Calculated properties

According to HISS, a neutral Sn vacancy (site 3 of 5) in Au2BiCu4Sn5 (P3m1, no. 156) (36 atoms/cell) has a DOS near E_F (about ±0.4 eV) of 0.303 states/eV per atom. At the HSE06+D3 level, H6SeSBr2 (R3m) shows a C44 of 10.35 GPa, an energy of mixing ΔE_mix (reference states: H3SBr and H3SeBr, both in space group R3m) of 0.595 meV atom⁻¹ and a ν_VRH of 0.265. According to r2SCAN meta-GGA, a Ra-on-K substitution in BBe2F2KO3 (R32, no. 155) (1 out of 4) has a ΔE_sub of 1.18 eV. According to GGA-PBEsol, Ag2Au8Cr (P-1, no. 2) (remark: not the ground state) has a lowest zone-centre optic mode frequency (negative when imaginary) of 53.33 cm⁻¹. According to r2SCAN meta-GGA, a (10-10) film of AuCu5 (about 12 Å thick ({11-20} on the underlying hexagonal axes), with Ni for the outermost Cu) has a magnetization M of 0.16 Bohr magnetons per atom. According to DFT-LDA, a (11-20)-oriented surface of Cl6NbRb (R-3, no. 148) (slab thickness = 9.4 Å) has a surface energy γ of 0.14 J/m². According to rev-vdW-DF2, a neutral Ar interstitial in Li3As (P63/mmc) (24-atom cell, As-rich) (remark: doubtful: it includes the strain energy of another functional's geometry) has an E_form of 2.38 eV. At the HSE06 hybrid DFT level, the (0001) surface of SnTe2 (P-3m1) (5.7 Å film) shows an ionization potential (IP) of 5.92 eV.